Simulation summary

r2SCAN meta-GGA gives SiGe (F-43m) with Sn on 0.926% of the Ge sites (2.2×10²⁰ cm⁻³) (ordered alloy, periodic array of neutral dopants, at the undoped r2SCAN lattice, no spin-orbit coupling) (remark: not checked against measurements) a height of the L valley above the bottom of the conduction band in the pure host of 0.421 eV and a L-valley energy relative to the conduction band edge (doped minus undoped) of 0.000 eV.
r2SCAN meta-GGA gives B-doped SiGe (F-43m, 6.25% of Ge sites substituted, 1.5×10²¹ cm⁻³) (long-range-ordered alloy, regularly spaced neutral dopants, constrained to the pristine r2SCAN cell, no SO coupling) (remark: not checked against measurements) a height of the L valley above the bottom of the conduction band in the pure host of 0.421 eV and a L-valley energy relative to the conduction band edge (doped minus undoped) of -0.015 eV.
HSE06 on r²SCAN geometries gives SiGe (F-43m) with N on 3.7% of the Ge sites (8.7×10²⁰ cm⁻³) (ordered alloy, periodic array of neutral dopants, at the undoped r2SCAN lattice, site symmetry 3m, no spin-orbit coupling) (remark: not checked against measurements; another form is close in energy, and other methods may prefer it) a height of the L valley above the bottom of the conduction band in the pure host of 0.430 eV and a L-valley energy relative to the conduction band edge (doped minus undoped) of 0.107 eV.
HSE06 on r²SCAN geometries gives SiGe (F-43m) with Sb on 3.7% of the Si sites (8.7×10²⁰ cm⁻³) (ordered alloy, periodic array of neutral dopants, at the undoped r2SCAN lattice, no spin-orbit coupling) (remark: not checked against measurements) a height of the L valley above the bottom of the conduction band in the pure host of 0.430 eV and a L-valley energy relative to the conduction band edge (doped minus undoped) of 0.017 eV.